PBEsol on HSE06 geometries gives Rh on Hf's site in monoclinic HfO2 (space group P21/c) (charge 0, spin 1/2, about C1 symmetry, nucleus: Hf with 7 O at 2.04 to 2.22 Å, 3.17 Å from the atom with the most spin) a net spin on the atom (in its Voronoi cell) of 0.002 electrons.
r2SCAN on HSE06 geometries gives the boron-gallium pair (B_C–Ga_Si) in 4H-SiC (space group P6_3mc) (4H polytype, charge -1, spin 1/2, on the hexagonal site of Si and the quasi-cubic site of C, about Cs symmetry, nucleus: C with 4 Si at 1.88 to 1.90 Å, 2.99 Å from the atom with the most spin) a net spin on the atom (in its Voronoi cell) of 0.036 electrons.
DD-PBE0 on HSE06 geometries predicts that cobalt in an interstitial position in diamond cubic Si (space group Fd-3m) (charge 0, spin 1/2, about D3d symmetry, nucleus: Si with 4 Si at 2.36 Å, 5.88 Å from the atom with the most spin, mean of 2 alike) (remark: not HSE06's ground state) has a net spin on the atom (in its Voronoi cell) of 0.001 electrons.
DD-PBE0 on HSE06 geometries gives the carbon-germanium pair (C_Si–Ge_Si) in β-Si3N4 (charge +1, spin 1/2, about C1 symmetry, nucleus: Si with 4 N at 1.72 to 1.74 Å, 3.34 Å from the atom with the most spin) a net spin on the atom (in its Voronoi cell) of 0.001 electrons.
r2SCAN on HSE06 geometries predicts that chromium at the hafnium position in ordered Hf0.5Zr0.5O2 (space group Pc) (polar orthorhombic phase, Hf and Zr in alternate (001) planes, charge -1, spin 3/2, about C1 symmetry, nucleus: O with 1 Cr at 2.10 Å, 2 Zr at 2.13 to 2.30 Å and 1 Hf at 2.24 Å, 2.1 Å from the atom with the most spin) has a net spin on the atom (in its Voronoi cell) of 0.010 electrons.